crystal	symmetry	case	method	remark	result
Ta3NbTi2C6	P3m1	-	HISS	-	near-Fermi-level density of states (DOS, window half-width ≈ 0.4 eV) 0.225 states/eV per atom
Zr2VCr	No. 166	-	PBEsol	-	near-Fermi-level density of states (DOS, window half-width ≈ 0.4 eV) 1.421 states/eV per atom; spin polarization near EF -26.82 %; polycrystalline shear modulus in the Voigt-Reuss-Hill approximation 35.60 GPa; isotropic Young's modulus in the Voigt–Reuss–Hill (VRH) scheme 96.36 GPa; C11 152.1 GPa; C12 85.59 GPa
V2Se3Te	No. 187	at the lattice parameters of Mo2Se3Te	LDA	-	near-Fermi-level density of states (DOS, window half-width ≈ 0.4 eV) 0.732 states/eV per atom; spin polarization near EF -8.52 %; maximum spin magnetic moment on a single atom 0.677 Bohr magnetons
Lu6NbO12	No. 148	-	optB88-vdW	-	near-Fermi-level density of states (DOS, window half-width ≈ 0.4 eV) 0.515 states/eV per atom
Y6LuScO2	No. 225	-	r2SCAN	-	near-Fermi-level density of states (DOS, window half-width ≈ 0.4 eV) 1.135 states/eV per atom; maximum zone-centre phonon frequency ω_max of the modelled cell 291.2 cm⁻¹; mixing energy relative to Y3ScO and Y3LuO in the Pm-3m structure 1.254 meV per atom
Hf5VPd4	No. 65	-	PBEsol	-	near-Fermi-level density of states (DOS, window half-width ≈ 0.4 eV) 0.855 states/eV per atom; spin polarization near EF -6.70 %; polycrystalline shear modulus in the Voigt-Reuss-Hill approximation 56.65 GPa; isotropic Young's modulus in the Voigt–Reuss–Hill (VRH) scheme 149.8 GPa; maximum zone-centre phonon frequency ω_max of the modelled cell 206.6 cm⁻¹; maximum spin magnetic moment on a single atom 1.587 Bohr magnetons
CoAl2	Fm-3m	-	PBEsol	-	near-Fermi-level density of states (DOS, window half-width ≈ 0.4 eV) 0.595 states/eV per atom
NbVRu	No. 8	-	LDA	-	near-Fermi-level density of states (DOS, window half-width ≈ 0.4 eV) 0.937 states/eV per atom
VAu5	No. 10	under biaxial strain of +0.75% in the (001) plane	optB88-vdW	-	near-Fermi-level density of states (DOS, window half-width ≈ 0.4 eV) 0.646 states/eV per atom; maximum spin magnetic moment on a single atom 2.648 Bohr magnetons
YZnIn2	C2/m	-	TM	-	near-Fermi-level density of states (DOS, window half-width ≈ 0.4 eV) 0.354 states/eV per atom
W5MoN6	No. 187	-	r2SCAN	-	near-Fermi-level density of states (DOS, window half-width ≈ 0.4 eV) 0.513 states/eV per atom
Fe3N2	I4/mmm	+1.5% uniaxial strain along [100]	HSE06	not the ground state	near-Fermi-level density of states (DOS, window half-width ≈ 0.4 eV) 0.326 states/eV per atom; maximum spin magnetic moment on a single atom 3.765 Bohr magnetons; elastic strain energy 2.039 meV per atom; uniaxial stress (+ tensile, − compressive) 3.890 GPa
TiTa3	No. 12	-	BEEF-vdW	-	near-Fermi-level density of states (DOS, window half-width ≈ 0.4 eV) 1.584 states/eV per atom
InAl5N4Sb2	No. 146	-	rev-vdW-DF2	-	near-Fermi-level density of states (DOS, window half-width ≈ 0.4 eV) 0.077 states/eV per atom
ZrTi2Co6Ge3	No. 71	-	r²SCAN+rVV10	-	near-Fermi-level density of states (DOS, window half-width ≈ 0.4 eV) 0.212 states/eV per atom; spin polarization near EF 91.11 %; maximum spin magnetic moment on a single atom 1.195 Bohr magnetons; mixing energy relative to TiCo2Ge and ZrCo2Ge in the Fm-3m structure 10.81 meV per atom
LaMo5	No. 123	-	LDA	-	near-Fermi-level density of states (DOS, window half-width ≈ 0.4 eV) 1.020 states/eV per atom